| compound | symmetry | system | functional | remark | result |
|---|---|---|---|---|---|
| monoclinic Bi2Ir | P2_1/c | relaxed using the r2SCAN functional, b the shortest axis and c the longest | r2SCAN meta-GGA | without dispersion, so weakly bound layers or chains may lie too far apart | product ρλ of resistivity and mean free path (constant mean free path, from the conductivity's mean over directions) 147 ×10⁻¹⁶ Ω m² |
| amorphous TiO2 with 4.1 OH per nm² | - | MoCl5 adsorbed on a full inhibitor layer of butylphosphonic acid (bound by BuPO3H2 + OH* → PC4H10O3* + H2O; 3.4 per nm²), less one molecule per cell,, 1.46 nm² cell, gas at 10 Pa | transition-state theory on optB88-vdW//r2SCAN+rVV10 | not checked against measurements; one patch of a glass that a learned potential made; the reference layer relaxed to a lower form; with estimated vibrations | log10 of the equilibrium fractional coverage by the intact molecule, ignoring reactions (400 °C) -5.5 |
| NiSi(010) (clean surface, Pnma indexing, b = shortest axis) | - | C atom (bonded to 3 H and Zn) of intact adsorbed ZnMe2, surface coverage 0.89 nm⁻² | r2SCAN on r2SCAN+rVV10 geometries | the thin slab distorts; the surface is metastable, as it has a lower form; at best metastable, as a reacted form is lower | Bader charge of C (ground state) -0.23 e; Bader charge of C (with the core hole, counting its charge) -1.15 e; adsorbate's gain of Bader electrons with the core hole (which overstates the charge transfer) 0.52 |
| an O vacancy in amorphous InGaZnO4 (cooled at 270 K/ps) | - | 168-atom sample no. 6 | HISS + transition-state theory with r2SCAN prefactors | a learned potential made the glass; not checked against measurements; the highest saddle's energy is only estimated | log10 of the defect's diffusivity in cm²/s (charge +2, at 100 °C) -19.2; log10 of the defect's diffusivity in cm²/s (charge +2, at 200 °C) -15.5; log10 of the defect's diffusivity in cm²/s (charge +2, at 300 °C) -13.1; log10 of the defect's diffusivity in cm²/s (charge +2, at 400 °C) -11.3 |
| chlorine at the (001) twist boundary (Σ5) of fcc copper | - | substituted for Cu, areal solute concentration 3.13 atoms/nm² | r2SCAN + Landauer transport | this method missed its lab check on pure metals' clean boundaries; the solute changed the boundary's structure; may not be converged | specific resistance added to the clean boundary's 0.42 fΩ m²; specific resistance 0.578 fΩ m²; mean electron reflection probability 39.0 %; Landauer conductance per area 0.6745 ×10¹⁵ S/m² |
| gaseous HBr | - | name: hydrogen bromide | binary-encounter-Bethe (BEB) theory on Hartree-Fock orbitals with an ωB97M-V threshold | not checked against measurements | peak total electron-impact ionization cross section 4.60 Å²; electron energy at the peak of the ionization cross section 62 eV |
| RP Sr4Ti3O10 | - | (001) film at +2% biaxial strain, space group Aea2, the ideal Ruddlesden-Popper cell's axes a ≤ b | r2SCAN+rVV10 | this method missed its lab check; the cell is polar, so this may be a frozen ferroelectric's response; r2SCAN+rVV10 missed a lab check of how strain shifts anatase's soft mode | soft-mode frequency along a 111 cm-1; soft-mode frequency along b 111 cm-1; soft-mode frequency along c 180 cm-1; soft-mode share of the ionic permittivity along a 0.49; soft-mode share of the ionic permittivity along b 0.49; soft-mode share of the ionic permittivity along c 0.26 |
| product complex of the gas-phase reaction HfCpCl3 + SiH(OSiH3)3 → Hf(Si(OSiH3)3)Cl3 + CpH | - | singlet; second reactant: a molecular model of a hydride; surface modeled: silica | PW6B95-D3(BJ)//ωB97X-D3(BJ) | not checked against measurements | enthalpy at 298 K relative to the separated reactants 174.5 kJ/mol |
| Si–Si bond oxidation by H2O2 in the presence of HCl in water (Si(OH)3-SiH3 cluster model of Si) | - | +3 explicit H2O, [preassociated etchant] = 1 M, stepwise oxidation | ωB97M-V/C-PCM//B3LYP-D4 | this method missed its lab check | Gibbs energy of the reactant complex relative to the separated reactants (25 °C) 4.9 kJ/mol; Gibbs energy of the first transition state relative to the separated reactants (Si-O forms, 25 °C) 53.5 kJ/mol; Gibbs energy of the first intermediate relative to the separated reactants (adduct, 25 °C) 47.4 kJ/mol; Gibbs energy of the second transition state relative to the separated reactants (H transfer, 25 °C) 49.8 kJ/mol; Gibbs energy of the second intermediate relative to the separated reactants (adduct, 25 °C) 47.5 kJ/mol; Gibbs energy of the third transition state relative to the separated reactants (Si-O forms, Si-Si breaks, O-O breaks and H transfer, 25 °C) 82.8 kJ/mol |
| standard-density a-SiO2 network prepared by the bond-switch technique | - | one Kr atom | transition-state theory on r2SCAN on r2SCAN+rVV10 geometries | the same calculation in r2SCAN+rVV10 missed its lab check on average over such films; the glass is a bond-switching model; uncertain by an order of magnitude or more; this model of silica is too open, and so too permeable | log10 of the permeability in mol/(m s Pa) (dilute gas, 25 °C, median over 5 cells) -45.1; log10 of the permeability in mol/(m s Pa) (dilute gas, 200 °C, median over 5 cells) -33.8; log10 of the permeability in mol/(m s Pa) (dilute gas, 400 °C, median over 5 cells) -28.1; log10 of the permeability in mol/(m s Pa) (dilute gas, 900 °C, median over 5 cells) -22.2 |
| NiAs-type SnIr | P6_3/mmc | - | RPBE + Boltzmann transport | the same calculation in r2SCAN missed its lab check | phonon-limited resistivity at 673 K (along a) 20.1 μΩ cm; phonon-limited resistivity at 673 K (along c) 43.5 μΩ cm; phonon-limited resistivity at 673 K (averaged over directions) 24.5 μΩ cm |
| amorphous In-Ga-Zn oxide (In:Ga:Zn = 2:1:1) | - | Ga atom (bonded to 4 O; 3.72 Å from the defect) at interstitial H (charge -1; as H on metal; nearest metals Zn at 1.7 Å, Zn at 1.7 Å, In at 2.5 Å, Ga at 3.0 Å and Zn at 3.2 Å) | r2SCAN meta-GGA | not checked against measurements; a learned potential made the glass; usually not the lowest form at this charge; without the cell's charged background, about 0.2 eV higher per unit of positive charge; with the core hole its sign may differ | initial-state Ga 1s binding-energy shift (relative to its element's mean in the defect-free film) -0.36 eV; initial-state Ga 1s binding-energy shift (relative to the same atom without the defect) -0.11 eV |
| near-surface outward diffusion of atomic S in the Al-terminated RuAl(100) slab | - | 1.4 × 10¹⁴ S atoms/cm², migration from the most favorable site 2.15–4.3 Å deep to the most favorable one no deeper than 2.15 Å | RPBE on rescaled rev-vdW-DF2 geometries | not checked against measurements; the saddle leads to a state with a displaced host atom | overall barrier (without zero-point energy) 0.70 eV |
| CO2/Rh(111) | - | - | rev-vdW-DF2 | this method missed its lab check on binding energies | harmonic free energy of adsorption at 10 Pa (200 °C) 0.77 eV; harmonic free energy of adsorption at 10 Pa (300 °C) 0.96 eV; harmonic free energy of adsorption at 10 Pa (400 °C) 1.14 eV |
| m-HfO2(010) between two W(110) contacts (5.6 extra O/nm²) | - | Hf atom (bonded to 7 O at 2.00 to 2.30 Å; bonded to the added O; 2.7 Å into the monoclinic HfO2(010) from the electrode's outer plane) at interstitial O (1.5 Å into the monoclinic HfO2(010) from the electrode's outer plane) in a stack | LAK ΔSCF on r2SCAN geometries | atoms' shifts narrowly missed their lab check; one small model of the interface; a final state screened by an electron from the metal, up to 1 eV under the poorly screened one; the shift's zero is unsure by a few tenths of an eV; the frozen core made Hf's shifts 21% too large in test molecules | core-level Hf 4f binding-energy shift (relative to the mean line 3 to 5.5 Å from the metal in the monoclinic HfO2(010) without the defect) -0.68 eV |
| bulk crystalline MgCl2 | R-3m | etch reaction MgCl2(s) + Hhfac(g) → MgCl(hfac)(g) + HCl(g) | ωB97M-V//r2SCAN+rVV10 | only r2SCAN+rVV10 has a lab check's verdict | overall reaction energy per atom removed 2.00 eV |
| neutral Zr atom interacting with a neutral Cs atom in vacuum | - | lowest-energy spin-unrestricted solution found | scalar-relativistic MP2 | unlike r2SCAN's | net number of unpaired spins (1.3 Å apart) 1; net number of unpaired spins (1.4 Å apart) 3; net number of unpaired spins (1.5 Å apart) 3; net number of unpaired spins (1.6 Å apart) 3; net number of unpaired spins (2.8 Å apart) 3 |
| interstitial O2 in an amorphous In–Ga–Zn oxide with atomic ratio In:Ga:Zn = 1:2:1 | - | void-edge site that at charge 0 holds end-on triplet O2, distal O not bonded to a metal, proximal O 2.46 Å from Zn, E_F at the conduction band bottom, measured against gas-phase O2 | HSE06 (relaxed in HSE06) | a learned potential made the glass; not checked against measurements, and a related check on crystals missed; without dispersion; one site in one model | formation energy (charge 0) 0.65 eV; formation energy (charge -1) 0.06 eV; formation energy (charge -2) -0.57 eV |
| slab model of the tetragonal HfO2 (001) surface (P42/nmc, free-standing, 4 cation layers) | - | indices in the a, b, c = 3.6, 3.6, 5.2 Å setting, adsorbate-free | r2SCAN+rVV10 | the same calculation in HSE06 missed its lab check; it may have no barrier to the lower form; only metastable; the k-mesh can miss a band edge | ionisation energy (from the bulk band edge, mean of both faces) 8.18 eV |
| wurtzite AlN | P63mc | W on Al's site, charge +3, no free-carrier scattering, 1e20 defects/cm³, averaged over directions | r2SCAN + T-matrix and Boltzmann transport | this method missed its lab check on dopants that give free carriers; the defect's scattering is probably a little low | lattice thermal conductivity at 300 K (with only the defect's force-constant change) 206 W/(m K) |
| amorphous Si3N4 film surface with NH2 and NH site densities of 4.3 and 4.3 nm⁻², respectively | - | reaction N-H* + SiMe2Cl2 → N-SiMe2Cl* + HCl (SiMe2Cl2 = dichlorodimethylsilane), slab cell with a surface area of 1.16 nm² | HSE06-D3(BJ)//r2SCAN+rVV10 | r2SCAN+rVV10 missed its lab check on barriers; its edge-sharing tetrahedra may be unusually reactive; one patch of a glass that a learned potential made; the slab has a lower form | activation barrier (from the adsorbed state) 0.66 eV; transition-state energy (relative to the separated reactants) -0.12 eV |
| tetragonal Os2LaSi2 | I4/mmm | - | r2SCAN + Boltzmann transport | this method missed its lab check | phonon-limited resistivity at 673 K (along a) 65.1 μΩ cm; phonon-limited resistivity at 673 K (along c) 28.0 μΩ cm; phonon-limited resistivity at 673 K (averaged over directions) 45.2 μΩ cm |
| ZrO2 in non-crystalline form | - | reaction Zr-O + NH3 → Zr-NH2 + H-O of one molecule with one Zr-O bond, one bond chosen for a low-lying TS, d(Zr–O) = 2.02 Å, ∠Zr–O–Zr = 130° and 132° from this bond, 6 O on the attacked Zr, 3 Zr on the leaving O | r2SCAN+rVV10 | a learned potential made the glass; other bonds change too; the attacked bond doesn't fully break | zero-point correction to the transition-state energy (relative to the free gas and the empty glass) 0.00 eV; zero-point correction to the reaction energy (from the free gas and the empty glass) 0.11 eV |
| rutile (110) TiO2/SnO2 SL | - | 3 and 1 cation planes in turn, stress-free, space group P1, the ideal rutile cell's axes a ≤ b, single domain at 0 K and fixed strain | DFT (PBEsol) | the same calculation in r2SCAN+rVV10 missed its lab check; the rutile cell can't hold a distortion that may lower it; the cell is polar, so this may be a frozen ferroelectric's response; undoped rutile TiO2 comes out much too soft | permittivity between fields of ±1 MV/cm (normal to the layers) 47.5; polarization induced by 1 MV/cm (normal to the layers, in the stiffer sense) 4.11 μC/cm²; energy density stored at 1 MV/cm (normal to the layers, in the stiffer sense) 2.05 J/cm³; polarization induced by 1 MV/cm (normal to the layers, in the softer sense) 4.12 μC/cm²; energy density stored at 1 MV/cm (normal to the layers, in the softer sense) 2.05 J/cm³ |
| gas-phase dissociation InMe2(acac)⁺ → InMe(acac) + CH3⁺ | - | acac: acetylacetonato | ωB97M-V//ωB97X-D3(BJ) | not checked against measurements | dissociation energy at 0 K 4.71 eV |
| HfO2 on Si(110) with an interfacial SiO2 layer | - | O atom (bonded to 3 Hf at 2.08 to 2.39 Å; 5.2 Å into the amorphous HfO2 from the SiO2/HfO2 interface nearest the channel's upper face) in a stack | HSE06 hybrid DFT | one small model of the interface | intrinsic-atomic-orbital (IAO) charge of O (ground state) -0.82 e |
| TiSi2(001) (Strukturbericht C54, clean surface) | - | O atom (bonded to C, and to Ti of the surface) of intact adsorbed CoCp(CO)2, surface coverage 0.64 nm⁻² | r2SCAN+rVV10 | the thin slab distorts; the surface is metastable, as it has a lower form; at best metastable, as a reacted form is lower; a bond of the surface opens | bond length O-C 1.25 Å; bond length O-Ti (to the surface) 2.04 Å; height above the adsorbate-free surface's top heavy atom 2.1 Å |
| polar Pca2₁ phase of Hf0.5Zr0.5O2 with 3.12 cat.% Sr and compensating vacancies on 1.56% of O sites | - | zero stress, single Zr16Hf15SrO63 SQS, single domain, axis 1 ∥ long axis, axis 3 ∥ P (fluorite reference) | DFT-LDA | not checked against measurements | elastic constant C44 88 GPa; elastic constant C55 88 GPa; elastic constant C66 122 GPa |
| amorphous indium gallium zinc oxide with an atomic ratio of In:Ga:Zn = 5:1:3 | - | O atom (bonded to 1 In, 1 Ga and 2 Zn; 2.97 Å from the defect) at an O vacancy (charge +2; the missing O was bonded to 1 Ga and 2 Zn; nearest metals Zn at 2.4 Å, Ga at 2.5 Å, Zn at 2.7 Å, Zn at 3.0 Å and Zn at 3.4 Å) | r2SCAN meta-GGA | such values missed their lab check; a learned potential made the glass; includes a lasting rearrangement of the glass | quadrupole coupling C_Q of ¹⁷O -1.93 MHz; field-gradient asymmetry η 0.53 |
| acid attack by aqueous H3O⁺ on the silicon nitride model cluster Si(NH2)2(OH)-NHSiH3 with hydrolysis of its Si–N bond | - | no further explicit waters, etchant at 1 mol/L, associative path | ωB97M-V/SMD//B3LYP-D4 | this method missed its lab check; with so few waters the separated reactants lie too high, so the etchant seems too reactive | electronic energy of the product complex relative to the separated reactants -153.2 kJ/mol |
| amorphous indium gallium zinc oxide with an atomic ratio of In:Ga:Zn = 1:3:6 | - | In atom (bonded to 5 O; 2.71 Å from the defect) at interstitial H (charge -1; as H on metal; nearest metals Ga at 1.6 Å, Zn at 2.1 Å, In at 2.7 Å, Zn at 3.2 Å and Ga at 3.3 Å) | LAK on r2SCAN geometries | such values missed their lab check, which had only other elements; a learned potential made the glass; usually not the lowest form at this charge; includes a lasting rearrangement of the glass | quadrupole coupling C_Q of ¹¹⁵In -243 MHz |
| P21/c Hf0.5Zr0.5O2 with 12.5% of the cations replaced by Sn | - | zero external stress, random alloy modelled by one Hf14Zr14Sn4O64 SQS | HSE06 on r2SCAN+rVV10 geometries | not checked against measurements | highest filled level relative to the polar Pca21 phase's (aligned at the anions) 0.05 eV; lowest empty level relative to the polar Pca21 phase's (aligned at the anions) -0.21 eV |